Simulation summary

We ran harmonic transition-state theory on r2SCAN+rVV10//rev-vdW-DF2 on the reaction Al(acac)I* → AlI* + acac* on Al/Cu-terminated θ-CuAl2(101) (acac: acetylacetonate) (remark: the same calculation in rev-vdW-DF2 missed its lab check on barriers) and found that its log10 of the forward rate constant in s⁻¹ (200 °C) is 1.4, its log10 of the forward rate constant in s⁻¹ (300 °C) is 3.8, its log10 of the forward rate constant in s⁻¹ (400 °C) is 5.5 and its log10 of the backward rate constant in s⁻¹ (300 °C, per site at unit coverages) is 7.8.
When the calcium–tantalum complex (Ca_Hf–Ta_Hf) in m-hafnium dioxide (most favourable atomic arrangement for each defect charge) is calculated with hybrid DFT (HSE06) (remark: the pair may not be bound; not checked against measurements), the transition level above valence band (-2/-3) is 5.65 eV, the pressure coefficient of the transition level's height above the valence band (-2/-3) is 26 meV/GPa and the pressure coefficient of the transition level's depth below the conduction band (-2/-3) is -25 meV/GPa.
When Rh(acac)(CO)2 adsorbed on Rh(211) precovered with 11.2 B per nm² (1.78 nm² cell, acac: acetylacetonate) is calculated with RPBE//rev-vdW-DF2 (remark: the same calculation in rev-vdW-DF2 missed its lab check on clean surfaces; the surface itself rearranges; an adsorbed state may be short-lived; it binds differently on the clean surface), the change in adsorption energy from the clean surface (positive if weaker) is 0.50 eV.
When the chlorine–vacancy complex (Cl_C–V_C) in 4H-carborundum (4H polytype, charge +3, on the C site with 4 Si at 1.89 Å and the C site with 4 Si at 1.88 to 1.90 Å, atom: Cl with 4 Si at 2.24 to 2.61 Å, part of the defect) is calculated with r2SCAN ΔSCF (remark: such values missed their lab check, which had only other elements), the core-level Cl 2p binding-energy shift (relative to Cl on C's site at charge +3) is -0.36 eV, the initial-state part of the Cl 2p shift (relative to Cl on C's site at charge +3) is -0.37 eV and the final-state (screening) part of the Cl 2p shift (relative to Cl on C's site at charge +3) is 0.01 eV.